Simulation summary

At the ωB97M-V//ωB97X-D3(BJ) level, gaseous SiH3(NMe2) (name: (dimethylamino)silane) shows a N 2p component of the MO emptied upon vertical ionization of 68 %, a H 1s component of the MO emptied upon vertical ionization of 26 % and a r.m.s. radius of the orbital that loses an electron on vertical ionisation of 1.6 Å.

According to ωB97M-V//ωB97X-D3(BJ), gaseous InH2(NH2) (name: amidodihydridoindium) has a N 2p component of the MO emptied upon vertical ionization of 92 %, an In 5p component of the MO emptied upon vertical ionization of 7 % and a r.m.s. radius of the orbital that loses an electron on vertical ionisation of 1.2 Å.

According to ωB97M-V//ωB97X-D3(BJ), gaseous GeH(NH2)3 (name: triaminogermane) has a N 2p component of the MO emptied upon vertical ionization of 98 % and a r.m.s. radius of the orbital that loses an electron on vertical ionisation of 1.9 Å.

According to ωB97M-V//ωB97X-D3(BJ), gaseous BN (name: boron mononitride) has a N 2p component of the MO emptied upon vertical ionization of 72 %, a B 2p component of the MO emptied upon vertical ionization of 23 %, a proportion of the orbital vacated on vertical ionisation lying outside the occupied shells of the free atoms of 5 % and a r.m.s. radius of the orbital that loses an electron on vertical ionisation of 1.1 Å.